First-principles data

Formula & Space group & Case & Theory & Remark & Result \\
\hline
otherwise adsorbate-free GaN(11$\bar{2}$0) surface & - & reaction H2(g) + C2H5* → H* + C2H6(g) (exchange with a surface group; the molecule's H atom bonds to the surface group's C atom, and the rest of the molecule stays on the surface) at a surface Ga atom, a neighbouring N bears H, 1.14 nm² cell & r2SCAN+rVV10 & not checked against measurements & transition-state energy relative to the adsorbed state 1.07 eV; transition-state energy relative to the separated reactants 0.88 eV; reverse activation energy from the adsorbed products 1.05 eV; effective energy barrier including the desorption step (largest climb from any state to any later state) 1.07 eV \\
bare, unpassivated (001) surface of the monoclinic polymorph of HfO$_{2}$ & - & B atom (in BF2; bonded to 2 F, and to 2 O of the surface) of reacted BF3 (split into BF2 (on Hf and O) and F (on Hf)), coverage 0.95 per nm² & r2SCAN ΔSCF on r2SCAN+rVV10 geometries & its lab check passed, but had no case like this; the surface is metastable, as it has a lower form; other products may be lower & B 1s binding energy (referenced to the vacuum level of the adsorbate-free surface, calibrated to one measured line) 199.21 eV \\
Si$_{2}$Ti & Fddd & suspended (111)-oriented film, 1.24 nm in thickness,, with a the shortest axis and c the longest, 20 atomic layers, both faces Si-terminated and cut 0.28 Å above the next Si layer, with 4.4 F atoms/nm² adsorbed in an ordered layer on the top face, 300 K, current along [10-1] & r2SCAN & not checked against measurements & ballistic conductance per unit width for a Fermi level shift of -0.2 eV 6.08 G₀/nm; ballistic conductance per unit width for a Fermi level shift of -0.1 eV 6.01 G₀/nm; ballistic conductance per unit width for a Fermi level shift of +0.1 eV 5.81 G₀/nm; ballistic conductance per unit width for a Fermi level shift of +0.2 eV 5.80 G₀/nm \\
substitutional beryllium on an tantalum site in a-Ta$_{50}$N$_{32}$O$_{18}$ & - & mean over sites & r2SCAN & a learned potential made the glass & Be magmom 0 μB; shortest Be–X distance (X = any atom) 1.73 Å \\
periclase (MgO) & - & N dopant on an O site (N$_{\mathrm{O}}$), net spin 0 μB at charge +3 and 1 μB at charge +2 & r2SCAN & it has rearranged away from the named sites; the spin is unsure; one charge is never the lowest (negative U); one charge would lose its carrier to a band; such values missed their lab check & ΔE$_{rel}$ at q = +2, initial geometry q = +3 4.43 eV \\
single Ta atom adsorbed on Zn(0001) & - & - & r2SCAN+rVV10 & - & shortest adatom–Zn bond length at the global-minimum site 2.41 Å; height h at the preferred adsorption site, above the top atom of the clean surface 1.61 Å; q$_{Bader}$ at the most stable adsorption site 0.53 e; abs(μ$_{spin}$) on the adatom (Hirshfeld, lowest site) 0.00 μB \\
AlTi & P4/mmm & Br hopping between interstitial positions, in the fastest direction, along [001] & r2SCAN + harmonic transition-state theory & not checked against measurements; run without spin, though r2SCAN would give the crystal moments; most of the impurity would be trapped at vacancies, so a measured diffusivity would be lower & log10 of the diffusion coefficient in m²/s at 100 °C -29.1; log10 of the diffusion coefficient in m²/s at 400 °C -18.7; log10 of the diffusion coefficient in m²/s at 800 °C -13.9; effective activation energy of diffusivity, −k$_{B}$ d(ln D)/d(1/T), at 400 °C 1.72 eV; common logarithm of the diffusion frequency factor D₀ in m²/s at 400 °C -5.9 \\
cyclo[CH(SiI$_{2}$)CHCHCHCH](a) → Cp(a) + SiI$_{2}$(a) step on a Mo$_{5}$Si$_{3}$(110) slab with Si termination & - & - & RPBE//rev-vdW-DF2 & - & transition-state energy relative to the adsorbed reactant 0.89 eV \\
Si(100)-(2×1), with one Cl on each dimer atom & - & O atom (in C4H12O4Ti; bonded to C and Ti; O-C 1.40 Å, O-Ti 1.81 Å; one of 2 alike) of reacted Ti(OMe)4 (turned into C4H12ClO4Ti (with Cl from the slab, on Si)), coverage 0.85 per nm² & r2SCAN+rVV10 & other products may be lower & Δz above the uppermost heavy atom of the adsorbate-free surface 1.8 Å \\
(2×1) Ge(100) with H on every dimer atom, one each, plus 2.3 adsorbed HF per nm² & - & 1.28 nm² cell & r2SCAN+rVV10 & a rebuilt layer, which a real surface needn't reach; from a provisional projection & mean F-Ge ICOHP for added F bonded to 1 Ge -6.48 eV; mean ICOBI per F–Ge bond, added F with 1 Ge neighbors 0.62 \\
Mo-substitutional Au in freestanding ML 2H-MoS$_{2}$ & - & - & rev-vdW-DF2 & such values missed their lab check & (+/2+) defect level above the top of the valence band -0.67 eV; (0/+) defect level above the top of the valence band 0.43 eV; (0/+) defect level below the bottom of the conduction band 1.30 eV \\
two-layer WSSe stack with atomic planes S, W, Se, Se, W, S from bottom to top, in AbA AbA stacking & - & under a vertical pressure of 2 GPa, sites lettered from the bottom, anions in capitals & optB86b-vdW & not checked against measurements; sensitive to the choice of valence shells & relative stacking enthalpy (AbA BcB set to zero) 125.36 meV per unit cell; distance from the top atomic plane of the lower layer to the bottom atomic plane of the upper layer 3.574 Å \\
amorphous Ga-Zn oxide (Ga:Zn = 2:1) & - & O atom (bonded to 2 Ga and 2 Zn; 3.69 Å from the defect) at an O vacancy (charge 0; the missing O was bonded to 3 Ga; nearest metals Ga at 1.4 Å, Ga at 1.6 Å, Ga at 2.0 Å, Zn at 3.4 Å and Ga at 3.5 Å) & r2SCAN & not checked against measurements; a learned potential made the glass; with the core hole its sign may differ & initial-state O 1s core-level shift (CLS) from the mean O binding energy in the defect-free film 0.29 eV; initial-state contribution to the O 1s binding energy shift, referenced to the same atom with no defect present 0.01 eV \\
a free-standing (100) film of 6 cation layers cut from α-PbO2-type (Pbcn) TiO2 & - & indexed on a 4.5 × 5.5 × 4.9 Å cell, with 1 H2O taken up on each face per 27 Å² cell & one-shot HSE06 on r2SCAN+rVV10 orbitals and geometries & not checked against measurements; sensitive to the arrangement of H & ΔIP vs. bare film (bulk VBM reference, mean of both surfaces) -0.74 eV \\
gaseous AlCl2(OCH2CF3) & - & name: dichloro(2,2,2-trifluoroethoxo)aluminium & binary-encounter-Bethe (BEB) theory on G0W0 levels//ωB97X-D3(BJ) & not checked against measurements & total electron-impact ionization cross section at 100 eV 17.1 Å²; total electron-impact ionization cross section at 200 eV 14.3 Å²; total electron-impact ionization cross section at 500 eV 8.80 Å²; total electron-impact ionization cross section at 1000 eV 5.43 Å² \\
surface reaction SiHCl$_{3}$* → SiCl$_{3}$* + H* on the (100) face of δ-Ni$_{2}$Si (lattice axes ordered b < a < c) with Ni termination and 22.9 preadsorbed Ni per nm² & - & 1.05 nm² cell & RPBE//rev-vdW-DF2 & an adsorbed state may be short-lived; it may split as it lands; the saddle is mainly another motion than the bond's breaking & transition-state energy relative to the adsorbed reactant 0.07 eV \\